DFT results

[LDA] Ge1 Si1 in P3m1, (112̄0)-oriented surface, 6.0 Å thick hydrogen-passivated film: ionization energy = 4.86 eV
[SCAN] zinc-blende boron phosphide, (110)-oriented surface, 9.6 Å thick film: ionization energy = 5.85 eV
[GGA-PBE] Fe2CoNi2 in I4mm, Al substituting for Fe (next to 8 Fe and 4 Ni), 25% Al: density of states within about 0.4 eV of the Fermi energy = 1.074 states/eV per atom, spin polarization near EF = -51.69 %, net spin magnetization integrated over the cell = 12.34 Bohr magnetons, highest spin magnetic moment among all atomic sites = 2.374 Bohr magnetons
[GGA-PBE] B2 TiRu, Sc on the Ti site (ScTi), site fraction 1/16 (remark: doubtful): substitution energy E_sub = 0.33 eV
[GGA-PBEsol] α-lithium gallate, (112̄0)-oriented surface, 7.3 Å thick film: E_vac − E_CBM = 3.37 eV
[PBE+D3(BJ)] Al2 In4 S3 Se3 in Cm: reciprocal of the direction-averaged inverse hole effective mass = 1.000 mₑ
[GGA-PBEsol] Al4 Pd1 Zn1 in R3̄m, Ga on the Zn site (GaZn), site fraction 1/4: substitution energy E_sub = -0.06 eV
[r²SCAN] Ga1 N4 Sc1 Y2 in R3m: computed energy gap = 0.96 eV
[GGA-PBEsol] lanthanum aluminum germanide, (110) film, approximately 8 Å thick: lattice parameter a = 6.099 Å, b-axis length = 14.78 Å, mean nearest-neighbour (NN) spacing = 2.688 Å, vertical distance between the top and bottom atoms = 5.990 Å
[LDA] CoNiSi4 in Pmmn, neutral Si-on-Ni antisite, 24-atom cell, from the pure elements (remark: doubtful: it includes the strain energy of another functional's geometry): energy of formation = 3.07 eV
[PET-OMat-S (machine-learned potential)] OsRuB4 in Pmm2: enthalpy of formation = -0.24 eV atom⁻¹
[optB88-vdW] Mo1 S1 Se1 in P6̄m2, neutral vacant Se site (VSe), 24-atom supercell, referenced to the pure elements: energy of formation = 2.77 eV
[GGA-PBE] Ir1 Na4 O4 in I4/m (remark: doubtful: the cell isn't fully relaxed): mean atomic volume = 13.5 Å^3/atom
[PBE+D3] corundum-type indium oxide in R3̄c, (0001)-oriented surface, 7.4 Å thick film: E_vac − E_CBM = 5.07 eV; vs experiment: In2O3 (Ia-3): electron affinity 4.5 eV
[r²SCAN] C5 Mo3 N1 Nb3 in P31m: enthalpy of formation = -0.26 eV atom⁻¹
[r²SCAN] C4 Mo1 Si3 in P3m1, neutral vacant Si site (VSi) (site 3 of 3), supercell of 32 atoms: density of states within about 0.4 eV of the Fermi energy = 0.256 states/eV per atom